Formula & Symmetry & System & Method & Vacuum work function [eV] & experimental value \\
\hline
ZrSi$_2$ (zirconium disilicide) & No. 63 & (021)-oriented surface & r2SCAN & 4.82 & ZrSi2 (Cmcm): work function 3.95 eV \\
Ba$_5$Tl$_2$I$_2$(100) surface & No. 64 & - & r²SCAN+rVV10 & 1.93 & - \\
La3Pd4Ga7 & C2/m & (100) surface & r2SCAN & 3.19 & - \\
Dy$_2$AsSe(001) surface & No. 59 & - & r²SCAN+rVV10 & 2.69 & - \\
Ca$_2$Al$_3$Si(11$\bar{2}$3) surface & No. 166 & - & r2SCAN & 3.34 & - \\
Zr2TaGe2 & P4/mbm & (221) surface & r2SCAN & 3.97 & - \\
Ti$_4$GeSi$_3$(100) surface & No. 11 & - & PBEsol & 4.02 & - \\
Nb$_5$C$_2$(001) surface & No. 15 & - & r2SCAN & 3.42 & - \\